* Ba₃Si₂As₄ (space group C2/c, #15), (001) facet, film thickness 9.7 Å: HISS+SOC (remark: doubtful: it includes the strain energy of another functional's geometry) surface formation energy 0.39 J m-2
* intermetallic Pd₄AuCu, thin film exposing the (110) face, thickness ≈ 12 Å: optPBE-vdW workfunction 5.38 eV
* Sr4Ag (space group Fdd2): MS-PBEl (remark: doubtful: it includes the strain energy of another functional's geometry) formation enthalpy -0.09 eV per atom
* intermetallic Mg₂Hf₂Ti (space group I4/mmm, #139), (110) facet, film thickness 8.5 Å: HSE06 hybrid DFT workfunction 3.74 eV
* intermetallic Ba₃Pd₄Zn₄ (space group I4̄2m, #121), Au incorporated on the Zn sublattice (Au(Zn)), substitution level 1/12: r2SCAN meta-GGA lattice parameter along the a axis 8.035 angstrom, c 8.021 angstrom, doped-site bond distance d_avg, averaged over the 4 nearest neighbours 2.854 angstrom, relative change in volume per atom 0.688 %
* Cd₂Hg₂SeTe₃ (space group Pm, #6), Mn incorporated on the Cd sublattice (Mn(Cd)) (next to 1 Se and 3 Te), substitution level 1/8: r2SCAN meta-GGA ΔE_sub -0.13 eV
* Ta6MoW4Co (space group Imm2): DFT (PBEsol) incompressibility 255 GPa
* Y2Se3 (space group Fddd), (001) surface, 6.0 Å film: r2SCAN meta-GGA E_vac − E_VBM 5.21 eV
* D03 Fe₃Ga: r²SCAN+rVV10 N(E) within ~0.4 eV of EF 0.745 states/eV per atom, spin polarization P close to the Fermi level -55.19 %, maximum site-projected spin moment 2.688 Bohr magnetons; vs expt.: ordered moment 2.18 μB (for Fe, 298 K, site D)
* Mg3PtAu2 (space group P4/mmm), (101) surface, 6.0 Å film: HSE06 hybrid DFT (remark: doubtful: it includes the strain energy of another functional's geometry) surface formation energy 1.21 J m-2
* CdAlSbS (space group R3m): HSE06 hybrid DFT volume 27.3 A^3/atom
* AgZn2AlS4 (space group I-42m): QSGW theoretical Eg 3.94 eV
* intermetallic Mg₁₃Ag₂ (space group P1̄, #2), Pb incorporated on the Ag sublattice (Pb(Ag)), substitution level 1/6: HSE06 hybrid DFT (remark: doubtful) N(E) within ~0.4 eV of EF 0.311 states/eV per atom
* CsRbCa₂As₂ (cesium rubidium calcium arsenide) (space group P4mm, #99): r²SCAN+rVV10 strong optical absorption onset E_onset at 10 μm⁻¹ 2.506 eV, reflectance at 589 nm 24.52 %, index of refraction at 589 nm 2.961, extinction coefficient κ (λ = 589 nm) 0.027, index of refraction at 193 nm 1.050, extinction coefficient κ (λ = 193 nm) 0.984
* In₂GaNSb₂ (space group P3m1, #156), (112̄0) facet, film thickness 6.2 Å: r2SCAN meta-GGA theoretical Eg 0.31 eV
* MgCdHgTe₃ (magnesium cadmium mercury telluride) (space group Cm, #8), (010) facet, film thickness 4.6 Å: DFT-LDA E_vac − E_VBM 5.61 eV
* TaCo4Al5 (space group P4/mmm), (101) surface, 8.3 Å film: r2SCAN meta-GGA N(E) within ~0.2 eV of EF 0.616 states/eV per atom
* Ru₈GeSi₇ (space group P4/mmm, #123), Sb incorporated on the Si sublattice (Sb(Si)) (site 5 of 5), 14.3% Sb substitution: DFT-LDA N(E) within ~0.4 eV of EF 0.280 states/eV per atom
* TaVSi (space group P4/nmm): PET-OMat-S (machine-learned potential) c44 109.1 GPa, Poisson's ratio (Voigt–Reuss–Hill average) 0.330
* intermetallic Rh₄Co₅ (space group I4/mmm, #139): DFT (PBEsol) formation enthalpy 0.07 eV per atom
* In₅NP₂As₂ (space group Cm, #8), (010) facet, film thickness 8.2 Å: DFT (PBEsol) E_vac − E_VBM 5.13 eV
* intermetallic Au₉AgIn₂ (space group P4/mmm, #123), Pd incorporated on the Au sublattice (Pd(Au)) (site 2 of 4), substitution level 1/18: HSE06 hybrid DFT N(E) within ~0.4 eV of EF 0.250 states/eV per atom
* intermetallic CaHgSn (space group P6₃mc, #186), (101̄0) facet, film thickness 8.3 Å: HSE06 hybrid DFT theoretical Eg 0.00 eV
* YScIn₂N₄ (yttrium scandium indium nitride) (space group I4̄m2, #119), (100) facet, film thickness 9.4 Å: N12-SX theoretical lowest direct band-gap energy E_dir 2.170 eV